We ran LAK on r2SCAN geometries on an In atom (bonded to 6 O; 3.88 Å from the defect) at an O vacancy holding one H (charge +1; as H on metal; the missing O was bonded to 1 In, 1 Ga and 1 Zn; nearest metals Zn at 2.0 Å, Ga at 2.0 Å, In at 2.5 Å, Ga at 2.7 Å and Ga at 3.1 Å) in a-InGaZnO4 (remark: such values missed their lab check, which had only other elements; a learned potential made the glass) and found that its quadrupole coupling C_Q of ¹¹⁵In is -96 MHz.
When an In atom (bonded to 5 O; 3.27 Å from the defect) at an O vacancy holding one H (charge +1; as H on metal; the missing O was bonded to 3 In; nearest metals In at 2.1 Å, In at 2.1 Å, In at 2.6 Å, In at 3.3 Å and Zn at 3.5 Å) in In-Ga-Zn oxide (amorphous, 2:1:2 metal atomic ratio) is calculated with HSE06 on r2SCAN geometries (remark: such values missed their lab check, which had only other elements; a learned potential made the glass), the quadrupole coupling C_Q of ¹¹⁵In is 185 MHz.
We ran r2SCAN meta-GGA on an In atom (bonded to 6 O; 2.52 Å from the defect) at an O vacancy holding two H (charge +2; as one H on metal and a hydroxyl; the missing O was bonded to 4 In; nearest metals In at 2.1 Å, In at 2.2 Å, In at 2.3 Å, In at 2.3 Å and In at 3.4 Å) in In-Ga-Zn oxide (amorphous, 10:1:1 metal atomic ratio) (remark: such values missed their lab check, which had only other elements; a learned potential made the glass) and found that its quadrupole coupling C_Q of ¹¹⁵In is 273 MHz and its field-gradient asymmetry η is 0.62.
When an In atom (bonded to 6 O; 2.95 Å from the defect) at interstitial H (charge +1; as a hydroxyl; nearest metals Ga at 2.3 Å, Zn at 2.5 Å, Zn at 2.9 Å, In at 3.0 Å and In at 3.1 Å) in amorphous In-Ga-Zn oxide (In:Ga:Zn = 2:2:1) is calculated with r2SCAN meta-GGA (remark: such values missed their lab check, which had only other elements; a learned potential made the glass), the quadrupole coupling C_Q of ¹¹⁵In is 178 MHz and the field-gradient asymmetry η is 0.28.
We ran LAK on r2SCAN geometries on an In atom (bonded to 6 O at 2.10 to 2.37 Å) in In-Ga-Zn oxide (amorphous, 5:1:6 metal atomic ratio) (quenched structure 1, no defects) (remark: such values missed their lab check, which had only other elements; a learned potential made the glass) and found that its quadrupole coupling C_Q of ¹¹⁵In is -151 MHz.
We ran HSE06 on r2SCAN geometries on an In atom (bonded to 6 O; 3.09 Å from the defect) at an O vacancy holding two H (charge +2; as one H on metal and a hydroxyl; the missing O was bonded to 3 In; nearest metals In at 1.8 Å, In at 2.5 Å, In at 2.7 Å, Zn at 3.3 Å and In at 3.5 Å) in In-Ga-Zn oxide (amorphous, 3:1:1 metal atomic ratio) (remark: such values missed their lab check, which had only other elements; a learned potential made the glass) and found that its quadrupole coupling C_Q of ¹¹⁵In is 277 MHz.
We ran HSE06 on r2SCAN geometries on an In atom (bonded to 6 O at 2.12 to 2.25 Å) in In-Ga-Zn oxide (amorphous, 4:2:3 metal atomic ratio) (quenched structure 1, no defects) (remark: such values missed their lab check, which had only other elements; a learned potential made the glass) and found that its quadrupole coupling C_Q of ¹¹⁵In is 169 MHz.
When an In atom (bonded to 5 O at 2.05 to 2.32 Å) in In-Ga-Zn oxide (amorphous, 5:1:3 metal atomic ratio) (quenched structure 1, no defects) is calculated with HSE06 on r2SCAN geometries (remark: such values missed their lab check, which had only other elements; a learned potential made the glass), the quadrupole coupling C_Q of ¹¹⁵In is 326 MHz.
We ran LAK on r2SCAN geometries on an In atom (bonded to 6 O; 3.58 Å from the defect) at interstitial H (charge +1; as a hydroxyl; nearest metals In at 2.7 Å, In at 2.8 Å, In at 2.8 Å, In at 3.0 Å and In at 3.0 Å) in a-In-Ga-O (cation ratio In:Ga = 3:1) (remark: such values missed their lab check, which had only other elements; a learned potential made the glass; includes a lasting rearrangement of the glass; the sign means little, as η is near 1) and found that its quadrupole coupling C_Q of ¹¹⁵In is 203 MHz.
When an In atom (bonded to 6 O; 3.86 Å from the defect) at an O vacancy holding one H (charge +1; as H on metal; the missing O was bonded to 3 In; nearest metals In at 2.0 Å, In at 2.1 Å, In at 2.8 Å, In at 3.3 Å and In at 3.7 Å) in a-In-Zn-O (cation ratio In:Zn = 2:1) is calculated with LAK on r2SCAN geometries (remark: such values missed their lab check, which had only other elements; a learned potential made the glass), the quadrupole coupling C_Q of ¹¹⁵In is -134 MHz.
When an In atom (bonded to 5 O; to 6 O without the defect; 2.46 Å from the defect) at an O vacancy holding one H (charge -1; as H on metal; the missing O was bonded to 1 In and 3 Zn; nearest metals Zn at 2.0 Å, Zn at 2.1 Å, Zn at 2.4 Å, In at 2.5 Å and Zn at 3.1 Å) in a-In-Zn-O (cation ratio In:Zn = 1:3) is calculated with LAK on r2SCAN geometries (remark: such values missed their lab check, which had only other elements; a learned potential made the glass; it may ionize in a larger cell; metals trap two of the electrons, and in HSE06 such forms are almost never as stable as charge +1; includes a lasting rearrangement of the glass), the quadrupole coupling C_Q of ¹¹⁵In is 324 MHz.
We ran LAK on r2SCAN geometries on an In atom (bonded to 5 O and 1 H; to 5 O without the defect; 1.99 Å from the defect) at an O vacancy holding one H (charge +1; as H on metal; the missing O was bonded to 3 In; nearest metals In at 2.0 Å, In at 2.2 Å, In at 2.5 Å, Ga at 3.4 Å and In at 3.4 Å) in a-In-Ga-O (cation ratio In:Ga = 1:1) (remark: such values missed their lab check, which had only other elements; a learned potential made the glass) and found that its quadrupole coupling C_Q of ¹¹⁵In is -351 MHz.
We ran r2SCAN meta-GGA on an In atom (with a share of the trapped electrons; neighbours O at 2.23, 2.26, 2.33 and 2.43 Å; nearest metal Zn at 2.97 Å; 3.5 Å from the defect) at interstitial H (charge -1; as a hydroxyl; nearest metals Zn at 2.5 Å, Zn at 2.6 Å, In at 2.7 Å, Ga at 3.0 Å and Zn at 3.0 Å) in In-Ga-Zn oxide (amorphous, 1:3:6 metal atomic ratio) (remark: such values missed their lab check, which had only other elements; a learned potential made the glass; it may ionize in a larger cell; metals trap two of the electrons, and in HSE06 such forms are almost never as stable as charge +1; includes a lasting rearrangement of the glass) and found that its quadrupole coupling C_Q of ¹¹⁵In is -240 MHz and its field-gradient asymmetry η is 0.51.
When an In atom (bonded to 4 O; to 5 O without the defect; 2.63 Å from the defect) at an O vacancy (charge 0; the missing O was bonded to 3 In and 1 Ga; nearest metals In at 1.8 Å, Ga at 1.9 Å, In at 2.6 Å, In at 3.4 Å and In at 3.6 Å) in In-Ga-Zn oxide (amorphous, 2:1:1 metal atomic ratio) is calculated with r2SCAN meta-GGA (remark: such values missed their lab check, which had only other elements; a learned potential made the glass), the quadrupole coupling C_Q of ¹¹⁵In is 339 MHz and the field-gradient asymmetry η is 0.89.
When an In atom (bonded to 5 O at 2.08 to 2.21 Å) (the highest in coupling of 3 such) in amorphous In2O3 (defect-free, quenched sample 1) is calculated with HSE06 on r2SCAN geometries (remark: such values missed their lab check, which had only other elements; a learned potential made the glass), the quadrupole coupling C_Q of ¹¹⁵In is 192 MHz.
We ran r2SCAN meta-GGA on an In atom (bonded to 5 O at 2.07 to 2.18 Å) in a-In-Zn-O (cation ratio In:Zn = 1:1) (quenched structure 3, no defects) (remark: such values missed their lab check, which had only other elements; a learned potential made the glass) and found that its quadrupole coupling C_Q of ¹¹⁵In is 278 MHz and its field-gradient asymmetry η is 0.52.